First-principles data

InGaZnO₄ with an amorphous structure, O atom (bonded to 1 In, 1 Ga and 2 Zn; 3.18 Å from the defect) at an O vacancy (charge 0; the missing O was bonded to 1 In and 2 Zn; nearest metals Zn at 1.9 Å, In at 1.9 Å, Zn at 2.3 Å, Ga at 2.8 Å and Ga at 3.0 Å) by r2SCAN (remark: such values missed their lab check; a learned potential made the glass) => oxygen-17 quadrupolar coupling C_Q -2.40 MHz, electric field gradient asymmetry parameter 0.24
a-In–Ga–Zn–O with cation ratio In:Ga:Zn = 1:1:2, O atom (bonded to 1 In, 1 Ga and 2 Zn; 3.80 Å from the defect) at interstitial H (charge +1; as a hydroxyl; nearest metals Zn at 2.3 Å, Ga at 2.4 Å, Ga at 2.7 Å, Zn at 2.9 Å and Zn at 3.1 Å) by LAK on r2SCAN geometries (remark: such values missed their lab check; a learned potential made the glass; includes a lasting rearrangement of the glass) => oxygen-17 quadrupolar coupling C_Q -2.14 MHz
amorphous In-Ga-Zn oxide (In:Ga:Zn = 10:1:1), O atom (bonded to 4 In; 3.06 Å from the defect) at interstitial H (charge +1; as a hydroxyl; nearest metals In at 2.5 Å, In at 2.6 Å, In at 2.6 Å, In at 2.9 Å and In at 3.1 Å) by r2SCAN (remark: such values missed their lab check; a learned potential made the glass) => oxygen-17 quadrupolar coupling C_Q 1.36 MHz, electric field gradient asymmetry parameter 0.77
a-In–Ga–Zn–O with cation ratio In:Ga:Zn = 4:2:3, O atom (bonded to 2 In and 2 Zn at 1.97 to 2.31 Å), defect-free, quenched sample 4 by HSE06 on r2SCAN geometries (remark: such values missed their lab check; a learned potential made the glass) => oxygen-17 quadrupolar coupling C_Q 2.84 MHz
a-In–Ga–Zn–O with cation ratio In:Ga:Zn = 1:3:6, O atom (bonded to 1 Ga and 3 Zn; 3.36 Å from the defect) at an O vacancy holding one H (charge -1; as H on metal; the missing O was bonded to 2 Ga and 2 Zn; nearest metals Ga at 1.3 Å, Zn at 1.8 Å, Zn at 2.0 Å, Zn at 3.1 Å and Ga at 3.6 Å) by LAK on r2SCAN geometries (remark: such values missed their lab check; a learned potential made the glass; metals trap two of the electrons, and in HSE06 such forms are almost never as stable as charge +1; includes a lasting rearrangement of the glass) => oxygen-17 quadrupolar coupling C_Q 2.49 MHz
amorphous ternary oxide containing indium and gallium in a mole ratio of 2 to 1, O atom (bonded to 2 In and 2 Ga; 3.81 Å from the defect) at interstitial H (charge -1; as a hydroxyl; nearest metals Ga at 2.4 Å, In at 2.5 Å, Ga at 2.6 Å, In at 2.6 Å and In at 2.7 Å) by r2SCAN (remark: such values missed their lab check; a learned potential made the glass; metals trap two of the electrons, and in HSE06 such forms are almost never as stable as charge +1; the sign means little, as η is near 1) => oxygen-17 quadrupolar coupling C_Q 3.19 MHz, electric field gradient asymmetry parameter 0.94
amorphous In-Zn oxide (In:Zn = 2:1), O atom (bonded to 4 In at 2.15 to 2.21 Å), defect-free, quenched sample 2 by HSE06 on r2SCAN geometries (remark: such values missed their lab check; a learned potential made the glass) => oxygen-17 quadrupolar coupling C_Q 2.05 MHz
a-In–Ga–Zn–O with cation ratio In:Ga:Zn = 1:3:2, O atom (bonded to 3 Ga; 3.70 Å from the defect) at interstitial H (charge -1; as a hydroxyl; nearest metals Ga at 2.5 Å, Zn at 2.5 Å, Ga at 2.6 Å, In at 3.0 Å and Zn at 3.4 Å) by HSE06 on r2SCAN geometries (remark: such values missed their lab check; a learned potential made the glass; metals trap two of the electrons, and in HSE06 such forms are almost never as stable as charge +1) => oxygen-17 quadrupolar coupling C_Q 6.41 MHz
a-In–Ga–Zn–O with cation ratio In:Ga:Zn = 1:2:1, O atom (bonded to 1 In, 1 Ga and 1 Zn; 3.58 Å from the defect) at interstitial H (charge -1; as a hydroxyl; nearest metals Zn at 2.4 Å, Ga at 2.5 Å, Zn at 2.6 Å, Ga at 2.7 Å and Zn at 2.7 Å) by r2SCAN (remark: such values missed their lab check; a learned potential made the glass; it may ionize in a larger cell; metals trap two of the electrons, and in HSE06 such forms are almost never as stable as charge +1) => oxygen-17 quadrupolar coupling C_Q 5.96 MHz, electric field gradient asymmetry parameter 0.56
a-In–Ga–Zn–O with cation ratio In:Ga:Zn = 1:1:4, O atom (bonded to 1 Ga and 2 Zn; 3.62 Å from the defect) at interstitial H (charge +1; as a hydroxyl; nearest metals Ga at 2.5 Å, Zn at 2.5 Å, Zn at 2.5 Å, Zn at 2.6 Å and Zn at 2.9 Å) by HSE06 on r2SCAN geometries (remark: such values missed their lab check; a learned potential made the glass) => oxygen-17 quadrupolar coupling C_Q 5.72 MHz
amorphous ternary oxide containing indium and zinc in a mole ratio of 1 to 5, O atom (bonded to 1 In and 3 Zn; 3.01 Å from the defect) at an O vacancy holding one H (charge -1; as H on metal; the missing O was bonded to 4 Zn; nearest metals Zn at 1.8 Å, Zn at 1.9 Å, Zn at 2.2 Å, Zn at 2.8 Å and Zn at 3.4 Å) by r2SCAN (remark: such values missed their lab check; a learned potential made the glass; it may ionize in a larger cell; metals trap two of the electrons, and in HSE06 such forms are almost never as stable as charge +1) => oxygen-17 quadrupolar coupling C_Q -1.80 MHz, electric field gradient asymmetry parameter 0.44